First-principles data

When a surface Cl atom (bonded to Ga of the adsorbate; 0.7 Å above the adsorbate-free surface's top heavy atom) beside reacted GaMe3 (split into C2H6ClGa (with Cl from the slab, with no bond to the surface) and CH3 (on Si)) on α-cristobalite SiO2(101) surface with 4.9 Cl atoms per nm² (θ = 0.61 nm⁻²) is calculated with PBEsol ΔSCF on r2SCAN+rVV10 geometries (remark: its lab check passed, but had no case like this; other products may be lower), the Cl 2p3/2 binding energy (referenced to the vacuum level of the adsorbate-free surface, calibrated to one measured line) is 204.12 eV.
We ran PBEsol ΔSCF on r2SCAN+rVV10 geometries on a Cl atom (bonded to In; one of 3 alike) of intact adsorbed InCl3 on Ru(0001) slab with H adatoms in threefold fcc sites at full monolayer coverage (θ = 0.99 nm⁻²) (remark: its lab check passed, but had no case like this) and found that its binding energy of the Cl 2p3/2 photoemission line (zero at the Fermi level, calibrated using one measured line) is 197.45 eV.